Relaxed structures from a DFT study of interstitial H in amorphous In-Ga-Zn oxide (In:Ga:Zn = 1:2:1)

They can include metastable forms and reference structures, such as a clean host or a free molecule. Learned potentials proposed many of the starting structures, and made any amorphous part.

A periodic cell (Ga36HIn18O99Zn18, charge -1), relaxed in r2SCAN:
172
Lattice="12.8631 0 0 0 12.8631 0 0 0 12.8631" pbc="T T T"
In 4.132 1.371 0.08
O 9.729 5.179 0.245
O 12.546 9.712 0.279
Ga 1.996 5.917 0.389
In 3.093 9.629 0.416
O 7.217 9.945 0.372
O 11.891 7.134 0.495
O 2.019 7.767 0.538
Zn 0.328 1.705 0.612
O 8.075 7.388 0.652
O 2.225 2.271 0.825
Ga 10.251 2.744 0.912
O 11.862 3.794 0.856
O 6.695 4.944 0.933
O 3.662 5.235 0.858
In 6.096 8.35 1.057
Ga 0.354 8.304 1.179
O 0.289 12.488 1.348
Ga 6.696 3.08 1.424
O 11.423 1.437 1.484
O 4.849 2.655 1.585
O 8.548 2.652 1.712
Ga 3.016 3.699 1.734
In 10.139 6.833 1.684
Ga 5.07 11.706 1.686
O 9.773 11.951 1.716
O 1.414 4.954 1.892
O 4.734 9.855 1.89
O 3.513 12.788 1.9
O 2 10.28 2.073
Ga 1.81 12.065 2.294
Ga 12.596 4.435 2.427
Ga 11.464 12.664 2.374
O 10.228 8.679 2.711
O 6.275 12.372 2.845
Zn 6.975 5.685 2.856
O 6.083 7.394 2.88
O 11.485 5.777 3.043
O 0.314 8.312 2.989
In 8.247 11.82 3.185
O 8.807 6.297 3.288
Zn 3.212 1.328 3.353
O 6.709 3.742 3.418
O 3.188 3.346 3.573
Ga 11.667 9.377 3.581
O 11.915 11.197 3.637
O 1.566 0.373 3.67
Zn 8.452 2.566 3.683
Zn 8.593 8.352 3.686
Zn 1.994 9.201 3.699
O 7.295 9.85 3.797
O 0.103 3.323 3.852
O 11.129 0.688 4.045
In 5.253 9.039 4.013
O 10.1 3.439 4.191
O 3.424 8.026 4.173
O 8.164 0.822 4.355
Ga 9.975 5.286 4.429
Zn 12.767 6.755 4.471
Ga 11.567 2.384 4.607
In 5.053 3.414 4.623
Zn 5.48 12.396 4.637
Zn 1.73 3.989 4.78
O 4.354 10.817 4.835
O 9.404 11.075 4.83
O 4.476 1.224 4.877
O 1.565 5.899 5.077
Zn 0.892 12.299 5.095
O 12.064 8.558 5.201
O 1.633 10.379 5.212
Ga 10.825 12.134 5.22
Ga 3.187 6.704 5.396
O 4.458 5.336 5.572
O 11.325 5.859 5.592
O 9.005 8.346 5.688
O 8.595 5.252 5.75
O 6.185 8.326 5.908
In 7.824 10.133 5.889
O 6.794 12.071 6.085
Ga 8.107 0.693 6.195
O 2.202 2.705 6.275
Ga 3.119 10.908 6.282
O 12.035 2.106 6.371
Zn 0.221 9.799 6.448
O 12.327 12.077 6.359
Ga 3.529 1.405 6.518
In 7.656 6.912 6.453
Zn 10.736 7.93 6.504
O 2.387 12.687 6.581
O 9.869 0.227 6.713
O 4.953 3.013 6.728
O 7.63 2.422 6.821
O 3.433 7.621 7.063
Ga 11.339 5.011 7.222
H 10.301 3.8 7.339
Zn 8.449 4.12 7.304
Ga 4.86 4.79 7.343
Ga 0.732 2.696 7.352
Ga 11.54 0.681 7.614
O 6.581 5.429 7.633
O 4.44 10.684 7.603
In 5.188 8.758 7.68
O 11.759 9.211 7.698
O 0.092 4.346 7.771
O 1.621 10.417 7.828
O 7.061 10.074 7.896
O 4.614 0.734 7.956
Ga 6.185 1.971 7.97
Ga 6.058 11.743 7.971
O 11.009 6.636 8.057
Ga 1.112 12.255 8.096
O 7.243 0.35 8.268
O 0.48 1.176 8.349
O 8.346 7.623 8.407
O 3.756 5.272 8.735
Ga 2.861 6.897 8.666
Zn 9.034 0.007 8.833
O 9.494 11.031 8.778
O 1.117 6.62 8.977
Zn 12.495 7.789 8.952
O 12.155 12.011 8.964
Ga 8.443 9.484 9.128
Ga 11.255 10.36 9.069
O 10.49 1.318 9.179
O 8.985 4.946 9.178
O 5.599 3.118 9.271
O 5.611 7.603 9.374
O 1.936 3.116 9.511
In 7.143 6.161 9.544
Ga 9.883 6.889 9.563
O 2.293 12.302 9.569
Ga 4.043 0.038 9.673
In 0.675 4.743 9.796
O 5.481 11.803 9.836
O 3.14 8.307 9.919
O 10.151 8.867 9.855
In 1.949 10.066 9.904
Zn 3.737 3.543 9.95
In 9.849 3.201 10.08
O 12.754 9.518 10.18
O 7.947 2.226 10.266
Zn 1.634 1.42 10.39
O 11.713 3.957 10.536
Zn 11.573 0.484 10.575
O 7.408 9.545 10.647
O 11.455 6.785 10.671
O 3.652 1.33 10.911
Ga 6.399 3.171 10.943
Ga 4.753 8.162 10.881
O 8.568 7.019 11.049
O 6.936 4.963 11.255
O 0.331 0.817 11.632
In 6.361 11.122 11.643
O 4.67 3.759 11.658
In 11.454 8.665 11.677
O 11.104 11.859 11.733
O 1.031 5.347 11.824
Ga 8.24 1.302 11.896
O 4.709 9.623 11.938
O 2.087 10.771 11.865
O 8.251 12.341 11.935
O 9.872 2.171 12.047
Ga 8.271 8.727 12.101
In 11.738 5.285 12.184
O 5.263 7.055 12.308
In 0.227 11.561 12.334
Ga 8.106 5.775 12.51
O 6.715 2.151 12.562
Ga 5.177 5.221 12.65
O 9.808 9.571 12.575
Ga 9.661 11.406 12.785
O 5.234 12.391 12.854

A periodic cell (Ga36HIn18O99Zn18, charge -1), relaxed in HSE06:
172
Lattice="12.8631 0 0 0 12.8631 0 0 0 12.8631" pbc="T T T"
O 5.25 12.382 0.005
In 4.142 1.339 0.102
O 9.721 5.244 0.239
O 12.537 9.701 0.273
Ga 1.975 5.91 0.39
In 3.086 9.615 0.405
O 7.181 9.937 0.353
O 11.884 7.136 0.505
O 2.009 7.759 0.54
Zn 0.344 1.662 0.608
O 8.05 7.407 0.643
O 2.236 2.246 0.831
O 3.64 5.225 0.844
Ga 10.25 2.716 0.91
O 11.807 3.817 0.874
O 6.683 4.956 0.924
In 6.09 8.344 1.059
Ga 0.345 8.299 1.176
Ga 6.694 3.096 1.403
O 0.293 12.47 1.353
O 11.435 1.426 1.472
O 4.852 2.657 1.558
O 8.545 2.67 1.704
Ga 3.017 3.686 1.719
In 10.145 6.825 1.698
Ga 5.079 11.681 1.688
O 9.763 11.957 1.716
O 1.401 4.928 1.88
O 4.728 9.84 1.876
O 3.526 12.774 1.902
O 2.017 10.279 2.062
Ga 1.821 12.058 2.288
Ga 12.581 4.434 2.426
Ga 11.46 12.658 2.371
O 10.241 8.668 2.715
Zn 6.978 5.694 2.849
O 6.281 12.34 2.849
O 6.067 7.395 2.872
O 0.321 8.328 2.982
O 11.491 5.782 3.06
In 8.25 11.83 3.189
O 8.813 6.299 3.294
Zn 3.21 1.317 3.359
O 6.688 3.745 3.412
O 3.196 3.338 3.559
Ga 11.678 9.372 3.58
O 11.892 11.193 3.634
O 1.575 0.348 3.67
Zn 8.438 2.581 3.67
Zn 8.617 8.362 3.704
Zn 2.009 9.205 3.695
O 7.298 9.842 3.814
O 0.089 3.324 3.85
O 11.126 0.691 4.034
In 5.266 9.027 4.019
O 10.089 3.446 4.199
O 3.436 8.031 4.19
O 8.159 0.832 4.343
Ga 9.973 5.289 4.445
Zn 12.767 6.751 4.482
Ga 11.553 2.386 4.598
In 5.044 3.416 4.619
Zn 5.487 12.394 4.641
Zn 1.732 3.985 4.76
O 4.372 10.805 4.837
O 9.387 11.098 4.829
O 4.474 1.225 4.88
O 1.575 5.898 5.069
Zn 0.913 12.294 5.116
O 12.075 8.558 5.198
O 1.652 10.375 5.224
Ga 10.825 12.136 5.204
Ga 3.193 6.701 5.396
O 4.457 5.329 5.565
O 11.321 5.856 5.609
O 9.011 8.362 5.707
O 8.595 5.272 5.764
O 6.189 8.309 5.918
In 7.827 10.141 5.886
O 6.807 12.082 6.09
Ga 8.11 0.699 6.177
O 2.197 2.701 6.274
Ga 3.139 10.912 6.28
O 12.313 12.079 6.346
O 12.02 2.102 6.357
Ga 3.535 1.413 6.52
In 7.672 6.927 6.469
Zn 10.754 7.93 6.513
Zn 0.239 9.797 6.456
O 2.402 12.684 6.585
O 9.865 0.231 6.707
O 4.963 3.018 6.715
O 7.632 2.409 6.835
O 3.434 7.61 7.069
Ga 11.338 5.011 7.24
Ga 0.709 2.685 7.32
Zn 8.433 4.127 7.306
Ga 4.873 4.793 7.331
H 10.304 3.791 7.355
Ga 11.546 0.67 7.602
O 6.582 5.448 7.638
O 4.461 10.672 7.591
In 5.189 8.748 7.673
O 11.792 9.189 7.706
O 0.08 4.32 7.79
O 1.633 10.431 7.847
O 7.076 10.072 7.881
O 4.607 0.75 7.963
Ga 6.189 1.96 7.977
Ga 6.076 11.729 7.978
O 11.007 6.63 8.072
Ga 1.135 12.263 8.113
O 7.236 0.342 8.285
O 0.477 1.171 8.322
O 8.347 7.628 8.412
O 3.766 5.276 8.716
Ga 2.849 6.886 8.664
O 9.515 11.02 8.758
Zn 9.047 12.861 8.794
O 1.115 6.583 8.992
Zn 12.492 7.762 8.991
O 12.168 12 8.954
Ga 8.454 9.491 9.126
Ga 11.269 10.346 9.056
O 10.501 1.313 9.172
O 8.986 4.951 9.186
O 5.606 3.113 9.266
O 5.612 7.624 9.378
In 7.144 6.179 9.542
O 1.944 3.114 9.57
Ga 9.876 6.891 9.57
O 2.308 12.311 9.58
Ga 4.056 0.042 9.674
In 0.666 4.713 9.813
O 10.156 8.87 9.849
O 5.48 11.796 9.831
Zn 3.748 3.581 9.939
O 3.121 8.296 9.913
In 1.935 10.056 9.91
In 9.852 3.197 10.072
O 12.748 9.51 10.188
O 7.952 2.251 10.262
Zn 1.683 1.413 10.439
Zn 11.599 0.457 10.548
O 11.69 3.982 10.543
O 7.423 9.577 10.64
O 11.435 6.804 10.691
O 3.683 1.306 10.943
Ga 6.403 3.2 10.937
Ga 4.732 8.166 10.876
O 8.553 7.047 11.041
O 6.945 4.989 11.245
O 0.343 0.792 11.63
O 4.684 3.803 11.634
In 6.35 11.122 11.637
In 11.433 8.675 11.682
O 11.109 11.867 11.745
O 1 5.346 11.834
Ga 8.231 1.314 11.879
O 4.675 9.638 11.909
O 2.058 10.746 11.864
O 8.241 12.356 11.943
O 9.856 2.182 12.046
Ga 8.257 8.745 12.098
In 11.717 5.296 12.191
O 5.236 7.072 12.314
In 0.217 11.547 12.345
O 6.719 2.173 12.546
Ga 8.099 5.807 12.499
O 9.792 9.591 12.565
Ga 5.165 5.24 12.653
Ga 9.654 11.425 12.778
